Compound & Case & Functional & Remark & Result \\
\hline
interstitial oxygen near the interface between amorphous ZrO$_{2}$ and the underlying amorphous Al$_{2}$O$_{3}$ & a-Al$_{2}$O$_{3}$ side, 0.9 Å from interface 1, nearest neighbors 2 Al and 1 Zr (q = +2), 3 Al (q = -2) & HSE06 & one site in one model; a metastable level; the defect moves or rebonds away from this site; not converged with the cell's size; this method missed its lab check & E$_{t}$ − E$_{v}$ (+1/0), a-Al$_{2}$O$_{3}$ 1.00 eV; depth of the (+1/0) defect level below the conduction band edge of amorphous Al$_{2}$O$_{3}$ 4.43 eV \\
a Ga vacancy near the interface of Al2O3 on Ga-terminated GaAs(001) & 3.2 Å into the GaAs from interface 1, the upper cation-terminated (001) face of GaAs against Al2O3, at a site bonded to 4 As & HSE06 & one site in one model; includes a wider rearrangement of the stack; the defect moves or rebonds away from this site; not converged with the cell's size; this method missed its lab check & E$_{t}$ − E$_{v}$ (+1/-3), a-Al$_{2}$O$_{3}$ 3.75 eV; depth of the (+1/-3) defect level below the conduction band edge of amorphous Al$_{2}$O$_{3}$ 1.69 eV \\